Calculated properties

Task: estimate the DFT (r2SCAN) result for Zr3W2GaC4 in P63/mmc.
Answer: magnetic moment 0.0 μB/atom

Task: estimate the DFT (r2SCAN) result for the (170) surface plane of Mo5B6 in Cmmm.
Answer: work function 5.0 eV

Q: What does r²SCAN+rVV10 give for cubic LiCl(100) on cubic PbSe(100), fit 2?
A: The work of separation is 0.281 J/m^2, the minimum interfacial distance is 2.95 Å and the potential step due to the interface dipole is -0.0699 eV.

Task: estimate the HSE06 + SOC result for the interface of Ga0.1875In0.8125As with In0.5Al0.375Ga0.125As0.875Sb0.125 on a (001) InP substrate.
Answer: CBM of In0.5Al0.375Ga0.125As0.875Sb0.125 relative to Ga0.1875In0.8125As 0.520 eV, VBM of Ga0.1875In0.8125As relative to In0.5Al0.375Ga0.125As0.875Sb0.125 0.119 eV, calculated bandgap of Ga0.1875In0.8125As 0.421 eV and calculated bandgap of In0.5Al0.375Ga0.125As0.875Sb0.125 1.06 eV

Task: estimate the r²SCAN+rVV10 result for orthorhombic SrHfO3(010) on cubic PbTiO3(100).
Answer: work of separation 3.02 J/m^2, minimum interfacial distance 1.94 Å and potential step due to the interface dipole -2.46 eV

Task: estimate the DFT (r2SCAN) result for Zr2Ta3Si in P6_3/mmc.
Answer: average volume per atom 19 Å³/atom

Task: estimate the DFT (r2SCAN) result for Zr2W3Re in R-3m.
Answer: shear modulus 96 GPa and Young's modulus E 254 GPa

Q: What does r²SCAN+rVV10 with HSE06 band edges give for 1L GaS contacted by NbS2 (remark: this method failed a lab check: a barrier's change between two contacts, against spectra)?
A: The Ec − EF at the interface is 2.42 eV and the EF − Ev at the interface is 0.858 eV.

Q: What does r²SCAN+rVV10 give for tetragonal RuO2(100) on monoclinic MoO2(10-1)?
A: The work of separation is 2.84 J/m^2, the minimum interfacial distance is 1.87 Å and the ΔΦ (RuO2 relative to MoO2) is 0.961 eV.

Q: What does r²SCAN with HSE06 band edges give for Pt3Ni deposited on a-Al2O3 (remark: a learned potential made the glass; doubtful)?
A: The EF − Ev at the interface is 3.26 eV.

Task: estimate the DFT (r2SCAN) result for Al13Ti3O21 in P-3.
Answer: misfit strain for the best simple symmetry-preserving match to SrTiO3(111) 0.0 %

Task: estimate the r²SCAN+rVV10 result for tetragonal BiOCl(001) on cubic Cu3NbSe4(100).
Answer: minimum interfacial distance 2.36 Å

Q: What does r²SCAN+rVV10 give for I41md NbAs(101) on Fm-3m Li3Sb(110), fit 3 (remark: this method failed a lab check: work of separation)?
A: The work of separation is 1.28 J/m^2.

Task: estimate the r²SCAN+rVV10 result for cubic CaF2(111) on hexagonal ScAl3C3(0001).
Answer: work of separation 0.807 J/m^2, minimum interfacial distance 2.14 Å and potential step due to the interface dipole -0.830 eV

Q: What does DFT (r2SCAN) give for TiNi6Si in Fm-3m (partner: Cu(001))?
A: The r²SCAN adhesion energy per unit area on copper (001) is 4.29 J/m^2 and the r2SCAN wetting ratio with Cu(001) is 1.23.

Task: estimate the r²SCAN+rVV10 result for orthorhombic Sc2Te3(001) on orthorhombic PbZrO3(100).
Answer: work of separation 0.535 J/m^2, minimum interfacial distance 1.95 Å and potential step due to the interface dipole 0.528 eV